Calculations on Ru(CO)3(ads) on O-precovered Ru(0001) with an O areal density of 12.6 × 10^14 cm⁻² (in-plane cell area 1.59 nm²) with rev-vdW-DF2 yield a net Bader charge on the adsorbate of 1.17 e, a work function change on adsorption of -1.12 eV and a highest harmonic wavenumber of the adsorbate of 2107 cm-1.
With harmonic transition-state theory on RPBE//rev-vdW-DF2, we obtain for the splitting of cyclo[CH(SiH)CHCHCHCH] into cyclo[CH(Si)CHCHCHCH] and atomic hydrogen on silicon-terminated tetragonal MoSi2(112) (all species adsorbed) (remark: the surface itself rearranges; the barrier may be too low, as DFT didn't follow the whole path) a log10 of the forward rate constant in s⁻¹ (200 °C) of 7.0, a log10 of the forward rate constant in s⁻¹ (300 °C) of 8.2, a log10 of the forward rate constant in s⁻¹ (400 °C) of 9.1 and a log10 of the backward rate constant in s⁻¹ (300 °C, per site at unit coverages) of 4.0.